pristine (0001) facet of α-phase Al2O3, surface O atom (bonded to 3 Al, and to C of the adsorbate; level with the adsorbate-free surface's top heavy atom) beside intact adsorbed C2H2, coverage 0.73 per nm² by r2SCAN+rVV10 => shortest O-Al bond distance 1.88 Å, maximum O–Al bond length 2.07 Å, oxygen–carbon bond distance to the adsorbate 1.46 Å
amorphous oxide of Ga and Zn in the atomic ratio 1:5, Zn atom (bonded to 4 O; 3.95 Å from the defect) at interstitial H (charge +1; as a hydroxyl; nearest metals Zn at 2.4 Å, Ga at 2.5 Å, Zn at 2.6 Å, Zn at 2.6 Å and Zn at 2.8 Å) by r2SCAN (remark: not checked against measurements; a learned potential made the glass; includes a lasting rearrangement of the glass; without the cell's charged background, about 0.2 eV higher per unit of positive charge; with the core hole its sign may differ) => initial-state chemical shift of the Zn 1s binding energy from its mean in the defect-free film -0.08 eV, initial-state ΔBE(Zn 1s) vs. the same atom without the defect -0.06 eV
4H-carborundum, Se-for-C substitution (Se_C), 4H polytype, hexagonal (h) C site, charge +2 by PBEsol (partly with r2SCAN force constants) + T-matrix (remark: not checked against measurements; the defect's scattering is probably a little low; a charged defect's resonance can depend on the cell's size) => lowest resonance frequency of phonon scattering from scattering phase shifts, sharp and broad resonances alike 5.0 THz
O vacancy near the interface of SiO2 on both polar faces of 4H-SiC, 5.2 Å into the amorphous SiO2 from interface 1, the Si face, (0001), of 4H-SiC against SiO2, total charge 0, reaction: Si-Si + NH3 → Si-NH2 + H-Si by RPBE (remark: one path at one site in one model; an end point may not be fully relaxed; more than one step, with one saddle converged; not checked against measurements) => ΔE_TS vs. neutral site + NH3(g) 1.90 eV
polar orthorhombic (Pca21) Hf0.5Zr0.5O2 with S on 1.56% of the anion sites, stress-free, one quasi-random Hf16Zr16O63S cell by HSE06 (remark: not checked against measurements) => arithmetic mean of the Voigt and Reuss bulk moduli 208 GPa, polycrystalline shear modulus in the Hill approximation 110 GPa
bare rutile SnO2(110), ordered monolayer of the carboxylic acid C12H25NO2 (R-COOH → RCOO* + H*, R = 11-aminoundecyl, H* on a surface anion), 3.11 molecules per nm², 2 per cell by rev-vdW-DF2 (remark: sensitive to the slab's thickness) => gauche defect count of the molecular tails 0 per cell, avg. no. of bonds to substrate 1.5 per molecule, average distance from the adsorbate's O to the surface Sn atoms it is bonded to 2.17 Å
α-gallium(III) nitride, F-Mn pair (F_i–Mn_Ga), charge 0, spin 3/2, about Cs symmetry, nucleus: Mn with 1 F at 1.82 Å and 4 N at 1.92 to 2.02 Å, part of the defect and with the most spin by DD-PBE0 on HSE06 geometries (remark: transition-metal guests' couplings missed their lab check; the orbital term is left out, and may be large) => ⁵⁵Mn Fermi contact parameter -93.3 MHz, uniaxial hyperfine parameter b of manganese-55 (defined by A∥ = a + 2b) 19.9 MHz
adsorbed Ir(cyclo-C(CH2)CHCHCHCH) on the (100) facet of iridium by rev-vdW-DF2 (remark: an adsorbate's ring lies on the surface, and has nearly left its metal) => nearest-neighbor distance from adsorbate Ir to surface Ir 2.51 Å, shortest adsorbate-to-substrate C–Ir bond distance 2.15 Å, intramolecular Ir–C bond length of the adsorbed species 2.07 Å, longest intra-adsorbate C-C bond length 1.51 Å